[G0W0@r2SCAN + r2SCAN relaxation energies] HfZrO₄ (space group #2), Ag interstitial, alloy with ordered site occupancies (remark: a lower state may be missing; less sure for a partly filled d or f shell; the carriers may be the host's own; the host's gap may be too narrow; not converged with the cell's size; not checked against measurements): transition level above valence band (+2/+1) = 1.44 eV, transition level above valence band (+1/-1) = 4.80 eV
[r2SCAN + T-matrix and Boltzmann transport] 2H-AlN, Ni at the Al position, q = -2, S = 1/2, no electron-phonon scattering, orientational average (remark: this method missed its lab check on dopants that give free carriers; the defect's scattering is probably a little low; leaves out scattering by the defect's spin or reorientation): lattice thermal conductivity at 300 K (1e17 defects/cm³) = 343 W/(m K), lattice thermal conductivity at 300 K (1e18 defects/cm³) = 330 W/(m K), lattice thermal conductivity at 300 K (1e19 defects/cm³) = 267 W/(m K), lattice thermal conductivity at 300 K (1e20 defects/cm³) = 131 W/(m K), lattice thermal conductivity at 300 K (1e21 defects/cm³) = 44.6 W/(m K)
[r2SCAN+rVV10//rev-vdW-DF2] Ti(CH3CH(CH3)O)2 adsorbed on Si/Ti-terminated C54-TiSi2(131) (axes a < b < c) (remark: the same calculation in rev-vdW-DF2 missed its lab check): formation energy (against Ti(s), CH4(g), H2O(g) and H2(g)) = -0.81 eV
[r2SCAN+rVV10//rev-vdW-DF2] SiH₃N(CH₃)₂* dissociating into SiH₂N(CH₃)₂* and H* on Ru/Si-terminated RuSi (CsCl type) (110) precovered with 4.1 N(CH₃)₂ per square nanometre, surface cell area 0.97 nm² (remark: the same calculation in rev-vdW-DF2 missed its lab check on clean surfaces' barriers; the surface itself rearranges; the layer rearranges into a higher form than its reference, and a lower one may exist; an earlier saddle may be higher): energy of the transition state relative to the gas-phase reactant = -0.88 eV, energy of the transition state less that on the clean surface, both relative to the gas = 1.27 eV